{"compound": "Ag at the coincidence interface of Mo(110) with two sheets of graphene", "system": "one solute atom per 1.12 nm², matched at 16:22 surface cells, rotated by 6.2°, graphene strained by -0.1% and -2.6%", "method": "r2SCAN+rVV10", "remark": "the same calculation in r2SCAN missed its lab check; an idealized interface, with no sites tried inside the graphene", "Rice-Wang change in the work of separation per solute atom (negative if embrittling) (solute on the Mo fracture surface) [eV]": -0.48, "change in the work of separation per area (solute on the Mo fracture surface) [J/m²]": -0.07}
{"compound": "zincblende gallium phosphide", "system": "N(P)–O(P) center, charge +1, Cs symmetry, local vibrational mode: the 3rd highest of 6, shared by the defect's N and O", "method": "r²SCAN", "isotope shift of the harmonic wavenumber (¹⁵N in place of ¹⁴N at the defect's N) [cm-1]": -7.4, "isotope shift of the harmonic wavenumber (¹⁸O in place of ¹⁶O at the defect's O) [cm-1]": -2.1}
{"compound": "non-crystalline In–Ga–Zn oxide with [In]:[Ga]:[Zn] = 1:3:2", "system": "In atom (bonded to 6 O at 2.13 to 2.25 Å), defect-free, quenched sample 6", "method": "LAK on r2SCAN geometries", "remark": "such values missed their lab check, which had only other elements; a learned potential made the glass", "quadrupole coupling C_Q of ¹¹⁵In [MHz]": 150}
{"compound": "Ga2O3 in the amorphous phase", "system": "O atom (neighbours Ga at 1.82 Å (which has 4 O), Ga at 1.83 Å (4 O), Ga at 2.18 Å (5 O); 2.43 Å from the defect) at an O vacancy (charge +2; the missing O was bonded to 3 Ga; nearest metals Ga at 1.9 Å, Ga at 2.1 Å, Ga at 2.4 Å, Ga at 3.5 Å and Ga at 3.5 Å)", "method": "HSE06 on r2SCAN geometries", "remark": "such values missed their lab check; a learned potential made the glass", "quadrupole coupling C_Q of ¹⁷O [MHz]": 6.96, "field-gradient asymmetry η": 0.06}
{"compound": "dissociative attachment process e + SiH(NiPr2) → H + Si(NiPr2)⁻ in the gas phase", "method": "CCSD(T)//ωB97X-D3(BJ)", "remark": "not checked against measurements; a ground state's spin is unsure", "thermochemical threshold energy at 0 K [eV]": 3.09}
{"compound": "alpha-gallium nitride", "system": "Fe(Ga)–Zn(Ga) center, charge -1, spin 5/2, about Cs symmetry, nucleus: Ga with 4 N at 1.94 to 1.95 Å, 3.19 Å from the atom with the most spin", "method": "PBEsol on HSE06 geometries", "remark": "the isotropic part lacks core polarization", "isotropic ⁶⁹Ga hyperfine coupling a [MHz]": 9.72, "axial ⁶⁹Ga hyperfine coupling b (A∥ = a + 2b) [MHz]": 1.07}
{"compound": "Cu(acac)2 + SiCl4 → Cu(acac)Cl + SiCl3OC(CH3)(CHC(CH3)(O)) (gas phase)", "system": "acac: acetylacetonate", "method": "transition-state theory with Eckart tunneling on ωB97M-V//ωB97X-D3(BJ)", "remark": "not checked against measurements", "log10 of the rate constant in cm³ molecule⁻¹ s⁻¹ (100 °C, high-pressure limit)": -21.4, "log10 of the rate constant in cm³ molecule⁻¹ s⁻¹ (200 °C, high-pressure limit)": -20.2, "log10 of the rate constant in cm³ molecule⁻¹ s⁻¹ (300 °C, high-pressure limit)": -19.4, "log10 of the rate constant in cm³ molecule⁻¹ s⁻¹ (400 °C, high-pressure limit)": -18.8}
{"compound": "YF3 (bulk)", "space_group": "Pnma", "system": "etch reaction YF3(s) + 2 HBr(g) → YFBr2(g) + 2 HF(g)", "method": "rev-vdW-DF2//r2SCAN+rVV10", "remark": "only r2SCAN+rVV10 has a lab check's verdict", "overall reaction energy per atom removed [eV]": 4.22}